Simulation summary

crystal, space group, functional, hole effective mass in the ab plane [m₀], mh* along c [m₀]
FeC4O4·2H2O, R-3, r2SCAN+U+rVV10, 2.3, 2.4
NaY2TaO6, R3, r2SCAN, 11, 18